{"compound": "Ga3Br5", "space_group": "Pmmn", "method": "r²SCAN+rVV10", "average volume per atom [Å³/atom]": 30.9}